Calculated properties

formula, case, functional, result
gaseous InMe2(CH2Ph), name: (benzyl)dimethylindium, ωB97M-V without VV10//ωB97X-D3(BJ), dipole moment 0.90 D
gaseous InCl3(thf), thf: tetrahydrofuran, PBE0-D3(BJ), dipole moment 6.34 D; HOMO energy -8.69 eV; calculated HOMO-LUMO gap 6.98 eV; zero-point energy 321.5 kJ/mol; standard entropy at 298 K 481 J/(mol K); harmonic wavenumber of the strongest infrared band 893 cm-1
gaseous Os3(C5HF6N2)(CO)10H (C5HF6N2 has SMILES FC(F)(F)c1cc(C(F)(F)F)[n-]n1), "from the crystal with space group P21/c, 4 formula units per primitive cell", rev-vdW-DF2, dipole moment 0.79 D; mean Os-C bond length 1.925 Å; mean Os-N bond length 2.141 Å; mean Os-Os bond length 2.908 Å; mean bridged Os-Os distance 2.924 Å
an isolated pair of neutral Rh and Hg atoms, "lowest electronic state found, positive if the Hg end is positive", scalar-relativistic r2SCAN, dipole moment (0.9 Å apart) -1.20 D; dipole moment (1 Å apart) -1.70 D; dipole moment (1.1 Å apart) 0.65 D; dipole moment (1.2 Å apart) -1.23 D; dipole moment (1.3 Å apart) -1.34 D; dipole moment (1.4 Å apart) -0.93 D
gaseous Ir(OMe), name: methoxoiridium, ωB97M-V without VV10//ωB97X-D3(BJ), dipole moment 1.56 D
gaseous [Mg(tBu)2]2, -, PBE0-D3(BJ), dipole moment 4.45 D; HOMO energy -5.52 eV; calculated HOMO-LUMO gap 4.95 eV; zero-point energy 1258.6 kJ/mol; standard entropy at 298 K 728 J/(mol K); harmonic wavenumber of the strongest infrared band 2947 cm-1
gaseous CFClBrI, name: bromochlorofluoroiodomethane, ωB97M-V without VV10//ωB97X-D3(BJ), dipole moment 0.74 D
gaseous MoH2(NHSi(NH2)3)Cp, -, ωB97X-D3(BJ), dipole moment 3.68 D